{"compound": "As4Te3", "space_group": "R-3m", "system": "+1.6% biaxial strain in the (0001) plane", "method": "LDA", "density of electronic states g(E) within roughly 0.2 eV on either side of the Fermi level [states/eV per atom]": 0.063}
{"compound": "Pb4SSe2Te", "space_group": "Imma", "system": "Imma order with 46% unlike pairs", "method": "PET-OMAD-S (machine-learned potential)", "enthalpy of formation [eV per atom]": -0.5}
{"compound": "HfMgN2", "space_group": "P3m1", "method": "HSE06", "elastic stiffness coefficient c33 [GPa]": 379.2, "elastic stiffness coefficient c44 [GPa]": 34.76, "VRH Poisson's ratio": 0.318, "aggregate compressional wave velocity VP [km s⁻¹]": 6.096, "transverse acoustic velocity vT in polycrystalline form [km s⁻¹]": 3.150, "Debye temperature derived from elastic moduli [K]": 453.5}
{"compound": "GaAlLi2K4P4", "space_group": "I222", "method": "PBEsol", "mean atomic volume [Å³ per atom]": 23}